{"compound": "diamond-cubic germanium", "system": "C_{i}, at the measured lattice, charge 0, Cs symmetry, local vibrational mode: the 2nd highest of 3", "method": "r2SCAN", "remark": "the ground state's spin is unsure", "vibrational frequency in the harmonic approximation [cm⁻¹]": 736, "harmonic wavenumber for a supercell of 64 lattice sites with single-k-point sampling [cm⁻¹]": 768, "vibrational frequency in the harmonic approximation with the defect's C labelled as ¹³C rather than ¹²C [cm⁻¹]": 709}
{"compound": "SiCl4 adspecies on the Si termination of NbSi2(10-12)", "method": "rev-vdW-DF2", "remark": "this method missed its lab check", "surface binding energy of the adsorbate, Eb (negative if bound) [eV]": -0.41, "formation energy relative to HCl(g), SiH4(g) and H2(g) [eV]": -3.56}
{"compound": "reduced-density amorphous InGaZnO4 (ρ = 5.24 g cm⁻³)", "system": "In atom (bonded to 5 O; to 6 O without the defect; 3.80 Å from the defect) at interstitial H (charge +1; as a hydroxyl; nearest metals Zn at 2.6 Å, Zn at 2.6 Å, In at 2.8 Å, In at 2.9 Å and Ga at 3.2 Å)", "method": "HSE06 on r2SCAN geometries", "remark": "such values missed their lab check, which had only other elements; a learned potential made the glass", "quadrupole coupling constant C_Q of ¹¹⁵In [MHz]": 379}
{"compound": "reaction Ti(N(CH3)2)3Cp(g) + Al(C2H5)3(g) → TiAl(s) + 7 C2H4(g) + 3 HCN(g) + 7/2 H2(g)", "method": "RPBE//rev-vdW-DF2", "remark": "this method missed its lab check, putting depositions too far uphill", "electronic reaction energy ΔEr [eV]": 8.99, "reaction free energy at 200 °C with each gas at 1 bar [eV]": -0.29, "reaction free energy at 300 °C with each gas at 1 bar [eV]": -1.94, "reaction free energy at 400 °C with each gas at 1 bar [eV]": -3.59}
{"compound": "gas-phase dissociative ionization e⁻ + SiMe2(iPr) → SiMe(iPr)⁺ + CH3 + 2 e⁻", "method": "r2SCAN-D4//ωB97X-D3(BJ)", "remark": "not checked against measurements", "0 K thermochemical threshold energy [eV]": 10.00}
{"compound": "Al(CH3)Cl on the Al/Ni-terminated (110) surface of NiAl", "method": "optB88-vdW//rev-vdW-DF2", "remark": "the same calculation in rev-vdW-DF2 missed its lab check", "E_f (vs. Al(s), CH4(g), HCl(g), H2(g)) [eV]": -1.92}
{"compound": "an O vacancy with added 2 H near the interface of amorphous Al2O3 on amorphous InGaZn4O7", "system": "0.2 Å into the amorphous InGaZn4O7 from interface 2", "method": "r2SCAN", "remark": "one site in one model; one charge is only metastable; includes a wider rearrangement of the stack; the same calculation in HSE06 missed its lab check", "ε(+2/+1) − E_VBM, a-InGaZn4O7 [eV]": 3.15, "ε(+2/0) − E_VBM, a-InGaZn4O7 [eV]": 2.22}
{"compound": "CsCl-type BePd", "system": "crystal structure from r2SCAN", "method": "LAK", "remark": "the lattice has imaginary phonons at 295 K in one or more functionals", "resistivity–mean free path product, constant-λ approximation [×10⁻¹⁶ Ω m²]": 8.01}